Computed values

Compound & Method & d_Al-H (central atom-ligand bond) [Å] & d_Al-O (central atom-ligand bond) [Å] & q_IAO of the central Al [e] & Atoms-in-molecules (AIM) charge of the central Al atom [e] \\
\hline
gaseous AlH2(OH) & PBE0-D3(BJ) & 1.575 & 1.696 & 1.00 & 2.31 \\